Computed values

Formula	Symmetry	Case	Functional	Result
KNa2Au3As2	R-3m	-	PBEsol	volume 23.4 Å³/atom
CsRbBr₂F₂ (100) surface	I4mm, #107	8.3 Å thick layer	PET-MAD-S 1.6 (machine-learned potential)	γ_surf 0.29 J/m^2